{"formula": "BaCaPb", "sg": "Pnma", "case": "electron carriers", "xc": "r²SCAN with spin–orbit coupling", "remark": "The undoped crystal's own electrons and holes change the coefficient by 10 μV/K or more up to 10¹⁹ per cm³ at 600 K and up to 10²⁰ at 900 K, and the second set's often at heavier doping and lower temperature too. Those values hang on the gap, and on giving electrons and holes the same relaxation time. r2SCAN usually makes a gap too narrow. HSE06 gives these bands a gap of 0.38 eV", "absolute Seebeck coefficient S(T = 600 K) at doping level N = 1e+18 cm⁻³ [μV K⁻¹]": -169, "absolute Seebeck coefficient S(T = 600 K) at doping level N = 1e+19 cm⁻³ [μV K⁻¹]": -253, "absolute Seebeck coefficient S(T = 600 K) at doping level N = 1e+20 cm⁻³ [μV K⁻¹]": -131, "absolute Seebeck coefficient S(T = 600 K) at doping level N = 1e+21 cm⁻³ [μV K⁻¹]": -77}
{"formula": "Ba₂Bi₂O₇", "sg": "Imma", "case": "electron carriers", "xc": "r²SCAN with spin–orbit coupling", "remark": "The undoped crystal's own electrons and holes change the coefficient by 10 μV/K or more up to 10¹⁸ per cm³ at 600 K and up to 10¹⁹ at 900 K, and the second set's often at heavier doping and lower temperature too. Those values hang on the gap, and on giving electrons and holes the same relaxation time. r2SCAN usually makes a gap too narrow. HSE06 gives these bands a gap of 1.47 eV", "absolute Seebeck coefficient S(T = 600 K) at doping level N = 1e+18 cm⁻³ [μV K⁻¹]": -433, "absolute Seebeck coefficient S(T = 600 K) at doping level N = 1e+19 cm⁻³ [μV K⁻¹]": -254, "absolute Seebeck coefficient S(T = 600 K) at doping level N = 1e+20 cm⁻³ [μV K⁻¹]": -96}
{"formula": "AuClTe₂", "sg": "Cmcm", "case": "electron carriers", "xc": "r²SCAN with spin–orbit coupling", "remark": "The undoped crystal's own electrons and holes change the coefficient by 10 μV/K or more up to 10²⁰ per cm³ at 300 K, up to 10²¹ at 600 K and up to 10²¹ at 900 K, and the second set's often at heavier doping and lower temperature too. Those values hang on the overlap, and on giving electrons and holes the same relaxation time. r2SCAN can close a real gap. HSE06 gives these bands no gap", "absolute Seebeck coefficient S(T = 600 K) at doping level N = 1e+18 cm⁻³ [μV K⁻¹]": -4, "absolute Seebeck coefficient S(T = 600 K) at doping level N = 1e+19 cm⁻³ [μV K⁻¹]": -5, "absolute Seebeck coefficient S(T = 600 K) at doping level N = 1e+20 cm⁻³ [μV K⁻¹]": -20, "absolute Seebeck coefficient S(T = 600 K) at doping level N = 1e+21 cm⁻³ [μV K⁻¹]": -88}
{"formula": "S₅Sr₂ZnZr", "sg": "Cmc2₁", "case": "electron carriers", "xc": "HSE06 with spin–orbit coupling", "absolute Seebeck coefficient S(T = 600 K) at doping level N = 1e+18 cm⁻³ [μV K⁻¹]": -578, "absolute Seebeck coefficient S(T = 600 K) at doping level N = 1e+19 cm⁻³ [μV K⁻¹]": -381, "absolute Seebeck coefficient S(T = 600 K) at doping level N = 1e+20 cm⁻³ [μV K⁻¹]": -187, "absolute Seebeck coefficient S(T = 600 K) at doping level N = 1e+21 cm⁻³ [μV K⁻¹]": -38}